Calculated properties

bare Mo(110) slab, reaction SiH2(NEt2)2 → SiH(NEt2)2* + H* (SiH2(NEt2)2 = bis(diethylamino)silane), 1.12 nm² cell, gas at 10 Pa by transition-state theory on optB88-vdW//r2SCAN+rVV10 (remark: r2SCAN+rVV10 missed its lab check on sticking probabilities; an upper limit; no saddle was found) → log10 of the reaction probability per collision (250 °C) 0.0
bare W(110) slab, reaction Mo(PhEt)2 → C16H19Mo* + H* (by C-H scission; Mo(PhEt)2 = bis(ethylbenzene)molybdenum) at a full inhibitor layer of bis(dimethylamino)dimethylsilane (bound by SiMe2(NMe2)2 → SiC4H12N* + C2H6N*; 1.3 per nm²), less one molecule per cell,, 1.48 nm² cell, gas at 10 Pa by transition-state theory on rev-vdW-DF2//r2SCAN+rVV10 (remark: not checked against measurements; a structure isn't fully relaxed; with estimated vibrations) → log10 of the reaction probability per collision (250 °C) 0.0